amorphous SiO2 with 4.1×10¹⁴ F atoms/cm², etch step (*O)SiF3 + H(g) → *O• + SiHF3(g) (H• breaking the last Si-O back bond, from the Si side; once the site has reacted with 2 HF), at a site where one Si atom starts bonded to F at 1.56, F at 1.57, F at 1.57, O at 1.60 Å, 1.45 nm² cell; HSE06-D3(BJ)//r2SCAN+rVV10 (remark: this method missed its lab check on barriers; one patch of a glass that a learned potential made; one site of one small amorphous model; other bonds change too; semilocal DFT tends to lower or remove radicals' barriers; the surface is metastable, as it has a lower form); ETS − E_intermediate 2.09 eV; transition state energy with respect to the separated reactants 2.03 eV; backward barrier from an intermediate 1.59 eV; largest cumulative energy rise from any state to a later one on the reaction and desorption pathway 2.31 eV